Computed values

formula	space group	system	theory	remark	surface energy σ [J/m^2]
(001) tetragonal AsKMg surface	#129	-	r2SCAN	-	0.2
(01-12) rhombohedral F48HfTi7Zn8 surface	#148	-	r2SCAN	-	0.3
(010) monoclinic GeK3Te3 surface	#15	-	r²SCAN+rVV10	-	0.3
(111) monoclinic Bi5Hg2In surface	#8	-	r²SCAN+rVV10	-	0.4
CsCl-type CsF	Pm-3m	(111) surface	r2SCAN	perhaps lowered by a distortion	0.2
(110) tetragonal BeSe4Zn3 surface	#121	-	r²SCAN+rVV10	-	0.6
(001) Ruddlesden-Popper Ba3S7Zr2 surface	#139	-	r²SCAN+rVV10	-	0.5
(013) orthorhombic B4MnTi3 surface	#47	-	r2SCAN	-	2.9
(113) tetragonal AuPd5Te surface	#123	-	r2SCAN	-	1.1
Co5Ni4	I4/mmm	(411) surface	r2SCAN	-	2.5
(100) tetragonal Mg3PbTe16Zn12 surface	#119	-	r2SCAN	-	0.3
(0001) rhombohedral In6O12W surface	#148	-	r2SCAN	-	0.8